transition-state theory on ωB97M-V//r2SCAN+rVV10 gives the reaction [C4H10O3P]* + Mo(CO)6 → [C4H10O3P]Mo(CO)5* + CO at a full inhibitor layer of butylphosphonic acid (bound by BuPO3H2 + OH* → PC4H10O3* + H2O; 3.4 per nm²), less one molecule per cell, on amorphous SiO2 with 4.1 OH/nm² (supercell area 1.45 nm², p_gas = 10 Pa) (remark: not checked against measurements; an unconfirmed saddle; one patch of a glass that a learned potential made; the separated products may be too high; the slab has a lower form; with estimated vibrations) a log10 of the net rate per site in s⁻¹, ignoring competing reactions (150 °C) of -5.8, a log10 of the net rate per site in s⁻¹, ignoring competing reactions (250 °C) of -4.7 and a log10 of the net rate per site in s⁻¹, ignoring competing reactions (350 °C) of -3.9.

PBEsol ΔSCF on r2SCAN+rVV10 geometries gives an O atom (bonded to H and C, and to Ti of the surface) of intact adsorbed iPrOH on hydroxylated anatase TiO2(001) surface (4.7 terminal OH/nm²) (coverage 0.78 × 10¹⁴ cm⁻²) (remark: the real surface's full reconstruction is left out) a core-level O 1s binding energy (from the vacuum level of the adsorbate-free surface, calibrated to one measured line) of 538.79 eV and a core-level O 1s binding-energy shift (relative to the substrate's own line) of 3.10 eV.

RPBE//rev-vdW-DF2 gives SiCl-covered Si-terminated ZrSi2(021) (c < a < b setting) (A = 0.92 nm²) (remark: not checked against measurements) a mean formation energy per adsorbate (1.1 per nm², against SiH4(g), HCl(g) and H2(g)) of -1.31 eV, a mean formation energy per adsorbate (2.2 per nm², against SiH4(g), HCl(g) and H2(g)) of -1.13 eV, a mean formation energy per adsorbate (3.3 per nm², against SiH4(g), HCl(g) and H2(g)) of -1.03 eV, a mean formation energy per adsorbate (5.5 per nm², against SiH4(g), HCl(g) and H2(g)) of -0.80 eV, a mean formation energy per adsorbate (6.6 per nm², against SiH4(g), HCl(g) and H2(g)) of -0.71 eV and a mean formation energy per adsorbate (7.6 per nm², against SiH4(g), HCl(g) and H2(g)) of -0.60 eV.

HSE06 on r2SCAN geometries gives ZnO (P63mc) with Mg on 2.78% of the Zn sites (1.2×10²¹ cm⁻³) (periodic array of neutral dopants, at the undoped r2SCAN lattice, no spin-orbit coupling) (remark: not checked against measurements) a dopant scattering potential for electrons (rms matrix element times cell volume, between states 0.60 Å⁻¹ apart and 1.05 eV from the band edge) of 23 eV Å³.